DFT results

We ran r²SCAN+D4 on KInO2 (P63/mmc) (remark: doubtful) and found that its harmonic average of the effective mass of holes over crystal directions is 1.735 m₀.
We ran PBEsol on Mg3Hf2TiIr3Al3 (Imm2, orthorhombic) (remark: doubtful) and found that its harmonic average of the effective mass of holes over crystal directions is 0.690 m₀.
We ran r²SCAN on barium zirconium sulfide (BaZrS3) (Cmmm, orthorhombic) (remark: doubtful) and found that its harmonic average of the effective mass of holes over crystal directions is 0.681 m₀.
We ran mBJ on tin mercury selenide (SnHgSe2) (P6_3mc, hexagonal) and found that its harmonic average of the effective mass of holes over crystal directions is 0.992 m₀.